Simulation summary

PBEsol ΔSCF on r²SCAN geometries run on alpha-Al2O3 (No. 167), Ta interstitial defect, charge +3, atom: Al with 3 O at 1.76 Å, 2.5 Å from the defect (remark: such values missed their lab check, which had only other elements; less sure, as charge may have moved towards the hole) finished: binding-energy shift of the Al 2p photoemission peak from its position in the defect-free material = -0.39 eV
PBEsol ΔSCF on r²SCAN geometries run on wurtzite AlN (No. 186), Ta on the Al site, charge +2, atom: Al with 4 N at 1.85 to 1.96 Å, 3.1 Å from the defect (remark: such values missed their lab check, which had only other elements) finished: binding-energy shift of the Al 2p photoemission peak from its position in the defect-free material = 1.10 eV